Calculated properties

Crystal & Symmetry & System & Method & Result \\
\hline
Cu$_{2}$Cd Laves phase & P6$_{3}$/mmc & silver dopant on a cadmium site, 25% Ag doping & WC & density of states within about 0.4 eV of the Fermi energy 0.365 states/eV per atom \\
PtPdGeSi & Pm & neutral Si vacancy (next to 2 Pd and 4 Pt), 32-atom cell & DFT-LDA & density of states within about 0.4 eV of the Fermi energy 0.257 states/eV per atom \\
Pt$_{2}$AgZn & Pmmm & neutral platinum vacancy defect, +1% biaxial strain in the (100) plane ({100} in the parent tetragonal cell), 32-atom supercell & DFT (PBEsol) & density of states within about 0.4 eV of the Fermi energy 0.393 states/eV per atom \\
orthorhombic NiGe & Pnma & (010) surface, 5.2 Å film & r2SCAN meta-GGA & density of states within about 0.4 eV of the Fermi energy 0.541 states/eV per atom \\
HfZr4N5 & I4/m & - & rev-vdW-DF2 & density of states within about 0.4 eV of the Fermi energy 0.324 states/eV per atom \\
Be$_{4}$HfTi$_{3}$Si$_{4}$ & P2/m & neutral carbon at an interstitial site, supercell of 24 atoms & PW91 & density of states within about 0.4 eV of the Fermi energy 0.281 states/eV per atom \\
Co$_{9}$Ag$_{2}$Cu & Pm & - & r2SCAN meta-GGA & density of states within about 0.4 eV of the Fermi energy 0.787 states/eV per atom; near-E$_{F}$ spin polarization -67.24 %; largest local magnetic moment (spin contribution) 1.966 Bohr magnetons \\
CoNiAs$_{2}$ & Pmma & - & DFT (PBE) & density of states within about 0.4 eV of the Fermi energy 0.676 states/eV per atom \\
MoTaS$_{2}$Se$_{2}$ & P3m1 & - & PBE+D3(BJ) & density of states within about 0.4 eV of the Fermi energy 0.354 states/eV per atom \\
Nb$_{2}$CP & P6$_{3}$/mmc & - & rSCAN & density of states within about 0.4 eV of the Fermi energy 0.328 states/eV per atom \\
Fe$_{2}$CoNi$_{5}$ & Pmmm & - & DFT (PBE) & density of states within about 0.4 eV of the Fermi energy 0.790 states/eV per atom; near-E$_{F}$ spin polarization -55.42 %; largest local magnetic moment (spin contribution) 2.844 Bohr magnetons \\
Fe6CoPdNi2 & P4mm & Ga substituting for Fe (site 6 of 6), 8.33% Ga & r2SCAN meta-GGA & density of states within about 0.4 eV of the Fermi energy 0.639 states/eV per atom; near-E$_{F}$ spin polarization -57.13 %; total spin magnetic moment of the cell 38.91 Bohr magnetons; largest local magnetic moment (spin contribution) 3.128 Bohr magnetons \\
CSi$_{2}$ & C2/m & arsenic dopant on a silicon site (next to 1 C), 4.17% As doping & GFN1-xTB (tight binding) & density of states within about 0.4 eV of the Fermi energy 0.110 states/eV per atom \\
HfNb$_{2}$Mo$_{3}$N$_{6}$ & P-6m2 & carbon dopant on a nitrogen site (site 1 of 3), 16.7% C doping & r2SCAN meta-GGA & density of states within about 0.4 eV of the Fermi energy 0.381 states/eV per atom \\
WSiC$_{2}$ & R3m & gallium dopant on a silicon site, 1 in every 7 substituted & DFT-LDA & density of states within about 0.4 eV of the Fermi energy 0.372 states/eV per atom \\
Cu$_{3}$Se$_{2}$ & Cm & zinc dopant on a copper site (7-fold site), 1 in every 18 substituted & LAK & density of states within about 0.4 eV of the Fermi energy 0.538 states/eV per atom \\